DFT results

compound; case; theory; remark; electron optical effective mass [m₀]; unscreened plasma frequency [eV]
Se-doped InSb (F-43m, 2.3×10²⁰ cm⁻³, 1.56% of Sb sites substituted); neutral dopants in a periodic supercell, lattice constants fixed at the undoped r2SCAN+rVV10 values, without SOC; TASK on r2SCAN geometries; "the same calculation in HSE06 missed its lab check; the sampled k-points may miss some valleys"; 0.179; 1.32
In-doped Zn₂SnO₄ (P₄₁₂₂), 12.5% In_Zn, 3.1×10²¹ cm⁻³; periodically repeated neutral dopants, site with 4 O neighbors and point symmetry 2, r2SCAN lattice constants of the pristine host, no SOC; LAK on r2SCAN geometries; "the same calculation in HSE06 missed its lab check; another form is close in energy, and other methods may prefer it"; 0.575; 2.72
substitutionally In-doped w-CdS (P6₃mc), In_Cd at 2.78% site fraction of the Cd sublattice, 5.5×10²⁰ cm⁻³; neutral dopants in a periodic supercell, lattice constants fixed at the undoped r2SCAN+rVV10 values, without SOC; TASK on r2SCAN geometries; "the same calculation in HSE06 missed its lab check; the mass is rough, as the band is strongly mixed"; 0.459; 1.29
Br-doped CdTe (F-43m, 4.5×10²⁰ cm⁻³, 3.12% of Te sites substituted); neutral dopants in a periodic supercell, lattice constants fixed at the undoped r2SCAN+rVV10 values, without SOC; HSE06 on r2SCAN geometries; "this method missed its lab check; the sampled k-points may miss some valleys"; 0.352; 1.33
In-doped MgZnO₂ (Pmc2₁) with 3.12% of the Mg sites replaced by In (6.6×10²⁰ cm⁻³); periodically doped ordered alloy, neutral impurities, r2SCAN cell parameters from before doping, excluding SOC; TASK on r2SCAN geometries; "the same calculation in HSE06 missed its lab check; the mass is rough, as the band is strongly mixed"; 0.517; 1.33
BN in the cubic F-43m structure with 3.12% of the N atoms replaced by O (2.7×10²¹ cm⁻³); neutral dopants in a periodic supercell, undoped r2SCAN lattice parameters, without SOC; LAK on r2SCAN geometries; "the same calculation in HSE06 missed its lab check; the mass is rough, as the band is strongly mixed"; 0.471; 2.79
bulk BP (F-43m) in which C substitutes for 6.25% of the B (N_C = 2.7×10²¹ cm⁻³); neutral dopants in a periodic supercell, undoped r2SCAN lattice parameters, without SOC; HSE06 on r2SCAN geometries; this method missed its lab check; 0.434; 2.92